Calculated properties

crystal  space group  system  functional  remark  result
the gas-phase protolysis Rh(hfac)(CO)2 + (CH3)3CNH2 → Rh((CH3)3CNH)(CO)2 + Hhfac  -  Hhfac: hexafluoroacetylacetone (enol), hfac: hexafluoroacetylacetonate  collision-limit rate theory on PW6B95-D3(BJ)//ωB97X-D3(BJ)  the same calculation in ωB97M-V missed its lab check on rates; no saddle was found, and the real rate may be far lower  log10 of an upper bound on the rate constant in cm³ molecule⁻¹ s⁻¹ (100 °C, high-pressure limit) -29.4; log10 of an upper bound on the rate constant in cm³ molecule⁻¹ s⁻¹ (200 °C, high-pressure limit) -24.9; log10 of an upper bound on the rate constant in cm³ molecule⁻¹ s⁻¹ (300 °C, high-pressure limit) -22.0; log10 of an upper bound on the rate constant in cm³ molecule⁻¹ s⁻¹ (400 °C, high-pressure limit) -19.9
c-BN  -  interstitial molybdenum atom (Mo_i), charge q = 0, n_def = 1×10²⁰ cm⁻³  HSE06 (partly with r²SCAN force constants) + T-matrix and Boltzmann transport  the same calculation in r2SCAN missed its lab check; from a small supercell, whose images affect the defect strongly  mean phonon-defect scattering rate (3 THz) 9.7 ns⁻¹; mean phonon-defect scattering rate (4 THz) 70 ns⁻¹; mean phonon-defect scattering rate (6 THz) 640 ns⁻¹; mean phonon-defect scattering rate (8 THz) 430 ns⁻¹; mean phonon-defect scattering rate (12 THz) 350 ns⁻¹; mean phonon-defect scattering rate (16 THz) 280 ns⁻¹
clean Mo(110) surface  -  band of the antisymmetric C-H stretch of CH3 bonded to three Mo (one mode per cell) at the reacting site before the step Me* → CH2* + H* (earlier: Me is adsorbed alone), in-plane cell area of 1.1 nm²  DFT (PBEsol)  such values missed their lab check in r2SCAN+rVV10  harmonic wavenumber 2653 cm-1
Ce-doped SrHfO3 perovskite (1 Ce replacing Hf per 8 f.u.)  -  relaxed to zero stress, P-1 symmetry  r²SCAN+rVV10  not checked against measurements  share of O in the valence band edge 0.83; share of Ce in the valence band edge 0.12; share of Ce in the conduction band edge 0.99
wurtzite GaN  P63mc  Mg on Ga's site next to Mn on Ga's site, in its lowest form at each charge  HSE06 hybrid DFT  not checked against measurements  transition level above the valence band top at a hydrostatic volume change of -1.5% (+1/0) 0.893 eV; transition level above the valence band top at a hydrostatic volume change of +1.5% (+1/0) 0.863 eV; transition level above the valence band top at -2% biaxial strain in the (001) plane (+1/0) 0.921 eV; transition level above the valence band top at +2% biaxial strain in the (001) plane (+1/0) 0.703 eV; transition level above the valence band top at -1% strain under uniaxial stress along [100] in the most favourable orientation (+1/0) 0.819 eV; transition level above the valence band top at +1% strain under uniaxial stress along [100] in the most favourable orientation (+1/0) 0.797 eV
step HCOOH* → HCOO* + H* on p-cymene-precovered Ru(10-15) (0.6 p-cymene/nm²)  -  1.69 nm² cell, cymene: p-cymene  rev-vdW-DF2  this method missed its lab check on clean surfaces' barriers; an adsorbed state may be short-lived; the search may have missed a lower arrangement of the layer  activation barrier from the adsorbed reactant 0.53 eV
CHC* on Rh(100)  -  -  rev-vdW-DF2  -  net Bader charge on the adsorbate -0.45 e; work function change on adsorption (one adsorbate per 1.16 nm²) -0.19 eV; highest harmonic wavenumber of the adsorbate 3107 cm-1
HfSiO4  I4_1/amd  silicon–vacancy complex (SiHf–VHf), charge -1, spin 1/2, about C1 symmetry, nucleus: Si with 4 O at 1.62 to 1.63 Å, 3.49 Å from the atom with the most spin  r²SCAN on HSE06 geometries  the isotropic part lacks core polarization  isotropic ²⁹Si hyperfine coupling a 1.14 MHz; axial ²⁹Si hyperfine coupling b (A∥ = a + 2b) -0.33 MHz
bare Ni(111) surface  -  ordered monolayer of the carboxylic acid C3H6O2 (R-COOH → RCOO* + ½ H2, R = ethyl)  optB88-vdW on rev-vdW-DF2 geometries  this kind of calculation missed its lab check  packing density with the lowest energy per molecule (out of 3.85, 4.81 and 5.5) 4.81 molecules/nm²
sapphire (Al2O3)  -  interstitial nickel atom (Ni_i), charge +1, spin 1/2, about Ci symmetry, nucleus: O with 4 Al at 1.88 to 2.05 Å and 1 Ni at 2.01 Å, 2.01 Å from the atom with the most spin, mean of 4 alike  HSE06 hybrid DFT  -  net p spin on the atom (in its PAW sphere) 0.022 electrons
amorphous SiO2 surface with an F coverage of 4.1 nm⁻²  -  etch step (*O)SiF3 + Cl2(g) → *OCl + SiClF3(g) (Cl2 breaking the last Si-O back bond; once the site has reacted with 1 HF), initial Si site coordination: 3 F at 1.56/1.56/1.57 Å + 1 O at 1.60 Å, A_cell = 1.45 nm²  HSE06-D3(BJ)//r²SCAN+rVV10 with a ωB97M-V cluster correction  not checked against measurements; one patch of a glass that a learned potential made; one site of one small amorphous model; the surface is metastable, as it has a lower form  adsorption energy before reaction (negative if bound) -0.21 eV; reaction energy (from the separated reactants to the separated products) 1.46 eV; reaction energy (from the separated reactants to the adsorbed products, before desorption) 1.09 eV; desorption energy of the gaseous product 0.37 eV
intermediate of the gas-phase oxidative addition Pt(acac)2 + CH4 → PtH(acac)2(CH3)  -  singlet, with both the old and the new bonds; acac: acetylacetonate  PW6B95-D3(BJ)//ωB97X-D3(BJ)  not checked against measurements  enthalpy at 298 K relative to the separated reactants 154.3 kJ/mol
H3PO4-induced splitting of the Si–N bond in a water-solvated silicon nitride cluster (SiF3-N(SiH3)2)  -  microsolvated by 2 extra waters, 1 mol/L etchant, associative route  ωB97M-V/SMD//B3LYP-D4  this method missed its lab check; in ωB97M-V/SMD it lies below a neighboring minimum, so is no barrier from that side  Gibbs energy of the second transition state relative to the separated reactants (H transfer, 25 °C) 20.6 kJ/mol
β-Ga2O3 (C2/m) with Ce on 1.67% of the Ga sites (6.3×10²⁰ cm⁻³)  -  periodic array of neutral dopants, site beside 6 O, at the undoped r2SCAN lattice, no spin-orbit coupling  TASK on r²SCAN geometries  not checked against measurements; dopant states pin the Fermi level, so the carrier count is an estimate  mean energy of the minority-spin Ce f level in the conduction band (above the valence band edge) 6.26 eV; bottom of the minority-spin Ce f level in the conduction band (above the valence band edge) 6.08 eV; top of the minority-spin Ce f level in the conduction band (above the valence band edge) 6.59 eV; filling of the minority-spin Ce f level in the conduction band 0.0 %; share on Ce of the minority-spin Ce f level in the conduction band 87 %
AlN  -  substitutional osmium on the aluminum site (OsAl), spin state with total moment 1 μB for defect charge 0 and 2 μB for defect charge -1  HISS  such values missed their lab check  vertical emission energy if radiative (electron capture at charge 0) 1.56 eV; vertical photoionization energy (electron release from charge -1) 3.09 eV; vertical emission energy if radiative (hole capture at charge -1) 3.53 eV; vertical photoionization energy (hole release from charge 0) 5.05 eV
gaseous La(NMe2)3  -  name: tris(dimethylamido)lanthanum  ωB97X-D3(BJ)  -  La-N distance (center to ligand) 2.306 Å; N-La-N angle 120 degrees
amorphous In-Ga mixed oxide with a molar In-to-Ga ratio of 1:2  -  O vacancy (charge +1; the missing O was bonded to 2 In and 2 Ga; nearest metals Ga at 1.7 Å, In at 2.0 Å, In at 2.4 Å, Ga at 2.5 Å and Ga at 3.4 Å)  HSE06 hybrid DFT  not checked against measurements; a learned potential made the glass  energy relative to the mean of the two neighbouring charge states (positive if this form is never stable) 1.35 eV
Ir(111), with a quarter layer of O in fcc hollows (2×2)  -  band of the C-H stretch of CH bonded to two C and Ru (the lower in wavenumber of 2 such; one mode per cell) at the reacting site after the step RuCp2 → C10H9Ru* + H* (RuCp2 dissociates at a C-H bond of a ring), 1.0 nm² cell  rev-vdW-DF2  the product may have lower forms  mean length of the stretching bonds 1.093 Å
anatase TiO2  I41/amd  N on O's site, net spin 1 μB at charge +4 and 2 μB at charge +3, in a metastable form at charge +4  DD-r²SCAN  it has rearranged away from the named sites; one charge is never the lowest (negative U); such values missed their lab check  relaxation energy (charge +4, from the geometry of charge +3) 2.27 eV
Si  -  bismuth–tellurium complex (BiSi–TeSi), charge 0, spin 1/2, about C3v symmetry, nucleus: Si with 4 Si at 2.35 to 2.36 Å, 3.87 Å from the atom with the most spin, mean of 3 alike  r²SCAN on HSE06 geometries  probably depends on the cell's size; the isotropic part lacks core polarization  isotropic ²⁹Si hyperfine coupling a -7.12 MHz; axial ²⁹Si hyperfine coupling b (A∥ = a + 2b) -0.94 MHz
C_i near the SiO2/4H-SiC(0001) and (000-1) interfaces (structure model 3)  -  0.6 Å into the amorphous SiO2 from interface 2, the C face, (000-1), of 4H-SiC against SiO2, bonded to 1 C + 1 O at charge +2, bonded to 1 C + 1 H + 2 Si at charge -2  HISS  one site in one model; includes a wider rearrangement of the stack; the defect moves or rebonds away from this site; not converged with the cell's size; the same calculation in HSE06 missed its lab check  transition level above valence band of 4H-SiC (+2/+1) 0.24 eV; transition level above valence band of 4H-SiC (+1/0) 1.22 eV
m-HfO2  -  barium–niobium complex (BaHf–NbHf), charge -2, spin 1/2, about C1 symmetry, nucleus: Ba with 7 O at 2.37 to 2.59 Å, part of the defect, 3.34 Å from the atom with the most spin  HSE06 hybrid DFT  the isotropic part lacks core polarization  isotropic ¹³⁷Ba hyperfine coupling a -2.48 MHz; axial ¹³⁷Ba hyperfine coupling b (A∥ = a + 2b) 0.40 MHz
the gas-phase ligand exchange Ta((CH3)3CN)(N(CH3)2)3 + Al(CH3)3 → Ta((CH3)3CN)(N(CH3)2)2(CH3) + Al(N(CH3)2)(CH3)2  -  -  ωB97M-V//ωB97X-D3(BJ)  not checked against measurements; the saddle lies below the separated products  activation enthalpy at 298 K (from separated reactants, singlet path) -31.5 kJ/mol
amorphous In-Zn mixed oxide with a molar In-to-Zn ratio of 5:1  -  O atom (neighbours In at 2.03 Å (which has 5 O), In at 2.08 Å (4 O), In at 2.16 Å (6 O); 3.38 Å from the defect) at an O vacancy holding one H (charge 0; as H on metal; the missing O was bonded to 3 In; nearest metals In at 2.1 Å, In at 2.1 Å, In at 2.2 Å, In at 3.1 Å and Zn at 3.5 Å)  HSE06 on r²SCAN geometries  not checked against measurements; a learned potential made the glass; the structure isn't a minimum in HSE06; it may ionize in a larger cell; this form is never the stable one in HSE06  isotropic ¹⁷O hyperfine coupling -57.4 MHz; principal ¹⁷O hyperfine value (smallest in size) -36.3 MHz; principal ¹⁷O hyperfine value (middle in size) -37.1 MHz; principal ¹⁷O hyperfine value (largest in size) -98.7 MHz
(2×1)-reconstructed Ge(100) surface with each dimer atom capped by a single H  -  etch step (*Ge)GeH3 + *Ge-H → *Ge + *Ge + GeH4(g) (GeH4 leaving, with a neighbour's H; once the site has reacted with 2 H2), simulation cell of 1.28 nm²  HSE06-D3(BJ)//r²SCAN+rVV10 with a ωB97M-V cluster correction  not checked against measurements; may include the relief of strain in an etched pit  reaction energy (to the adsorbed products, before desorption) 1.44 eV
reaction HfH(cyclo[CCHCHCHCH])CpCl* → Hf(cyclo[CCHCHCHCH])CpCl* + H* on Hf/N-terminated HfN(100)  -  -  r²SCAN+rVV10//rev-vdW-DF2  this method puts whole depositions too far uphill  reaction energy (each species adsorbed separately) 0.41 eV
the gas-phase ion-pair formation e⁻ + NiH(iPr-amd) → Ni(iPr-amd)⁺ + H⁻ + e⁻  -  iPr-amd: N,N'-diisopropylacetamidinato  B2GP-PLYP-D3(BJ)//ωB97X-D3(BJ)  not checked against measurements  thermochemical threshold energy at 0 K 7.86 eV
amorphous phase of In-Ga-Zn-O with 2:3:1 cation stoichiometry  -  Ga atom (bonded to 4 O; 2.93 Å from the defect) at an O vacancy holding two H (charge +2; as one H on metal and a hydroxyl; the missing O was bonded to 2 In and 1 Ga; nearest metals Ga at 1.8 Å, In at 2.1 Å, In at 2.5 Å, Ga at 2.9 Å and Zn at 3.1 Å)  LAK on r²SCAN geometries  such values missed their lab check; a learned potential made the glass  quadrupole coupling C_Q of ⁷¹Ga 8.4 MHz
monoclinic ZrO2  P2_1/c  substitutional niobium on the zirconium site (NbZr), charge 0, spin 1/2, about C1 symmetry, nucleus: Zr with 7 O at 2.04 to 2.28 Å, 3.32 Å from the atom with the most spin  r²SCAN on HSE06 geometries  hardly checked against measurements for such a metal; the isotropic part lacks core polarization; in a test radical the isotropic part was over 25% off the all-electron value  axial ⁹¹Zr hyperfine coupling b (A∥ = a + 2b) -0.36 MHz
amorphous In-Ga oxide (In:Ga = 1:5)  -  Ga atom (with a share of the trapped electrons; neighbours O at 1.96, 2.00 and 2.15 Å; nearest metal In at 2.96 Å; 3.25 Å from the defect) at an O vacancy holding one H (charge -1; as H on metal; the missing O was bonded to 3 Ga; nearest metals Ga at 2.0 Å, Ga at 2.2 Å, Ga at 2.2 Å, Ga at 3.4 Å and In at 3.5 Å)  r2SCAN meta-GGA  such values missed their lab check; a learned potential made the glass; it may ionize in a larger cell; metals trap two of the electrons, and in HSE06 such forms are almost never as stable as charge +1  quadrupole coupling C_Q of ⁷¹Ga -25.3 MHz; field-gradient asymmetry η 0.81
beta-Ga2O3  -  beryllium–calcium complex (BeGa–CaGa), most stable configuration of each charge state  HSE06 hybrid DFT  the pair may not be bound; not checked against measurements  relaxation volume (charge -2, Fermi level at the valence band top) 6.0 Å³; relaxation volume (charge -2, Fermi level at the conduction band bottom) -8.8 Å³; slope of the formation energy with tensile biaxial strain in the (001) plane (charge -2, Fermi level at the valence band top) -122 meV/%; slope of the formation energy with tensile strain under uniaxial stress along [100] (charge -2, Fermi level at the valence band top) -40 meV/%
β-Si3N4(0001) with NH2 and NH coverages of 6.0 and 6.0 nm⁻²  -  gain peak (mostly the symmetric N-H stretch of weakly hydrogen-bonded NH2 bonded to Si) in the infrared difference spectrum (after less before, reacting groups only, field normal to the surface, 20 cm-1 line width) of the step N-H* + HfI4 → N-HfI3* + HI, in-plane cell area of 1.5 nm²  r²SCAN+rVV10  such values missed their lab check in r2SCAN+rVV10; the product may have lower forms  harmonic wavenumber 3457 cm-1